Computed values

crystal; symmetry; method; V/N [A^3/atom]
InGa2BSb4; P-4m2; r2SCAN; 27.4